DFT-HSE06 gives an O vacancy next to 2 substitutional N on 2 neighboring O sites, near the interface of amorphous Al₂O₃ on amorphous InGaZnO₄ (0.2 Å from interface 1 on the amorphous InGaZnO₄ side) (remark: one site in one model; this method missed its lab check) an isotropic Ga-69 hyperfine coupling of the atom with the most spin (charge state -1) of 1262.4 MHz.
scalar-relativistic r²SCAN predicts that an isolated system of one neutral hydrogen atom and one neutral lead atom (lowest state found, impact parameter b = 0, vs. Ecm) (remark: not checked against measurements) has a distance of closest approach (at 300 eV) of 0.387 Å, a distance of closest approach (at 1000 eV) of 0.2305 Å and a distance of closest approach (at 3000 eV) of 0.1341 Å.
BEEF-vdW on rev-vdW-DF2 geometries gives an ordered monolayer of the aminosilane C12H29NSi (O-H* + R-SiMe2(NMe2) → O-SiMe2R* + HNMe2, R = octyl) on hydroxylated α-Al2O3(0001), with 15.3 bridging OH per nm² (3.41 molecules per nm², 2 per cell) (remark: this kind of calculation missed its lab check; such changes were mostly too negative) a change in work function on coating (the step in the vacuum level, with no band bending) of 0.53 eV.
PBEsol on r²SCAN+rVV10 geometries gives B1 MgO with 5 substitutional Be on the Mg sublattice per 16-formula-unit supercell (most stable configuration found, fully relaxed, P1 symmetry, pseudocubic a ≤ b ≤ c) (remark: not checked against measurements; the rock-salt cell is probably only metastable) a mean Born effective charge of O along a of -1.94 e, a mean Born effective charge of O along b of -1.94 e and a mean Born effective charge of O along c of -1.93 e.
HSE06 on r²SCAN+rVV10 geometries gives polar orthorhombic Pca2₁ ZrO₂ with Y on an Zr site paired with a vacant O site at the 180° domain wall on (010) (tetragonal distortion in phase across the boundary, polar layers not offset, net charge +1, pair at nonpolar parent coordinates (0, 0, 0) and (0.25, -0.25, -0.25), O site of coordination number 3, 54 Å² of boundary per pair) (remark: not checked against measurements; uncorrected for its images' field, which can attract the wall; the defect changes its form as the wall passes) a size of its energy difference between the two domains of 0.037 eV.
HSE06 on r²SCAN geometries predicts that an O atom (bonded to 1 In, 1 Ga and 1 Zn; 2.97 Å from the defect) at interstitial H (charge -1; as a hydroxyl; nearest metals Zn at 2.5 Å, Zn at 2.5 Å, Ga at 2.7 Å, In at 2.9 Å and Ga at 3.0 Å) in InGaZnO₄ in the amorphous state (remark: such values missed their lab check; a learned potential made the glass; it may ionize in a larger cell; metals trap two of the electrons, and in HSE06 such forms are almost never as stable as charge +1) has a quadrupole coupling C_Q of ¹⁷O of 5.31 MHz.
HSE06 on r²SCAN+rVV10 geometries predicts that wurtzite Al0.83Sc0.17N with Lu on 2.08% of the cation sites (stress-free, one quasi-random Al39Sc8LuN48 cell, uniform polarization reversal through the layered hexagonal structure) (remark: not checked against measurements) has a switching barrier of 146.0 meV per formula unit.
DFT-HSE06 predicts that polar orthorhombic (Pca21) Hf0.5Zr0.5O2 with Pb on 6.25% of the cation sites and compensating vacancies on 3.12% of the O sites (stress-free, one quasi-random Hf15Zr15Pb2O62 cell, single domain, axis 1 the long one and 3 along the polarization as counted from fluorite) (remark: not checked against measurements) has a piezoelectric constant e33 of -1.15 C/m², a piezoelectric constant e31 of -1.88 C/m², a piezoelectric constant e32 of -1.69 C/m², a piezoelectric constant e15 of -0.32 C/m² and a piezoelectric constant e24 of 0.53 C/m².